Computed values

r2SCAN+D3(BJ) gives Ga4SeS3 (P3m1) (-2.4% biaxial strain in the (0001) plane, other dimensions held) an E_strain of 13.27 meV per atom and a mean biaxial stress (tension positive) of -4.003 GPa.

MACE-MPA-0+D3(BJ) (machine-learned potential) predicts that ScSb3SeTe5 (Cm) (remark: doubtful: it relaxed to a cell whose proportions differ from the given one's by over 8%) has a G_H of 17.29 GPa, a Young's modulus (Voigt–Reuss–Hill average) of 44.30 GPa, a Poisson's ratio (Voigt–Reuss–Hill average) of 0.281, a longitudinal wave velocity of the polycrystalline aggregate of 2.933 km s⁻¹, a polycrystalline shear wave velocity of 1.619 km s⁻¹ and a θ_D from the mean sound velocity of 176.1 K.

DFT (r2SCAN) predicts that TaNb4CrN6 (tantalum niobium chromium nitride) (P3m1) (+1.6% [11-20] uniaxial strain, lateral dimensions fixed) has a ⟨d_NN⟩ of 2.190 Å, a shortest bond length from Nb to its first coordination sphere of 2.204 Å and a longest Nb–neighbour distance in the first coordination sphere of 2.242 Å.

PBEsol+D3(BJ) predicts that zinc-blende PbSe (remark: doubtful: the cell is unstable against strain in DFT) has an elastic stiffness coefficient c11 of 36.35 GPa, an elastic stiffness coefficient c12 of 37.03 GPa and an elastic stiffness coefficient c44 of -10.77 GPa.

r2SCAN+rVV10 predicts that MnRh2Lu (Fm-3m) has a N(E) within ~0.2 eV of E_F of 0.453 states/eV per atom, an average Fermi velocity of 4.321 10⁵ m/s, a spin polarization near the Fermi level of 26.72 % and a maximum atom-resolved spin moment of 4.034 μ_B.

PW91 predicts that rock-salt YS (Fm-3m) has a B_0 of 95 GPa. As measured, it has a bulk modulus of 96.95 GPa.

PET-OMat-S (machine-learned potential) predicts that Co3GeSnS2 (R-3m) has an elastic stiffness coefficient c44 of 73.50 GPa, a Poisson's ratio (Voigt–Reuss–Hill average) of 0.251, a longitudinal wave velocity of the polycrystalline aggregate of 5.135 km s⁻¹, a polycrystalline shear wave velocity of 2.963 km s⁻¹ and a θ_D from the mean sound velocity of 398.8 K.

DFT-PBEsol predicts that TaNbRu2 intermetallic (P4/mmm) (+1.6% equibiaxial strain in (001)) has an a-axis length of 3.080 Å, a length of lattice vector c of 6.647 Å, a density of 12.54 g/cm³, a ⟨d_NN⟩ of 2.707 Å, a shortest bond length from Ru to its first coordination sphere of 2.674 Å and a longest Ru–neighbour distance in the first coordination sphere of 3.103 Å.

PET-MAD-S 1.6 (machine-learned potential) gives Rb2CaZnF6 (P4/mmm) a lowest zone-center optical phonon frequency (negative if imaginary) of 72.05 cm^-1.

WC predicts that VSe (vanadium selenide) (P63/mmc) (using the VS cell parameters) has a N(E) within ~0.2 eV of E_F of 0.699 states/eV per atom and an average Fermi velocity of 3.649 10⁵ m/s.

DFT-PBE predicts that YPbPS (P4/mmm) has an elastic stiffness coefficient c44 of 25.79 GPa.

DFT-PBEsol predicts that GaInAlN3 (gallium indium aluminum nitride) (Imm2) has a harmonic mean of the directional hole effective masses of 0.553 mₑ.